{"compound": "Ca2SbO3(OH)3", "space_group": "Pmn21, orthorhombic", "method": "DFT (r2SCAN)", "hydrostatic piezoelectric coefficient [pC/N]": 9.0, "least principal strain coefficient in a field along the polar axis [pC/N]": -0.1, "largest piezoelectric shear coefficient [pC/N]": 5.5, "largest coupling of a shear thickness vibration [%]": 1.9}
{"compound": "LaOsSi", "space_group": "P213, cubic", "method": "DFT (r2SCAN)", "formation energy [eV per atom]": -0.54}
{"compound": "Cs2AgYF6", "space_group": "Fm-3m", "method": "DFT (r2SCAN)", "electronic permittivity by r2SCAN": 2.35}
{"compound": "KFeSe2", "space_group": "I-42d", "method": "DFT (r2SCAN)", "formation energy [eV per atom]": -0.86}